First-principles data

When a (211)-oriented Re<sub>5</sub>W<sub>3</sub>Zr<sub>4</sub> surface (Amm2, no. 38) is calculated with r²SCAN, the surface energy per unit area is 3.05 J/m2.
We ran r2SCAN+U on Bi23Cu8CmO48 (C2) and found that its computed bandgap energy is 0.55 eV.
When RuO2 (I41/amd) is calculated with r²SCAN, the largest local moment is 0.78 μ_B, the saturation magnetisation μ_0M_s is 0.00 T, the unsigned degree of spin polarisation at E<sub>F</sub> is 0.00 % and the min(E<sub>non</sub>-FM) − E<sub>FM</sub> is -43 meV per magnetic atom.
When Ba5Sr2O5(O2)2 (I4/mmm) is calculated with r²SCAN, the net magnetic moment μ is 0.00 μB per atom.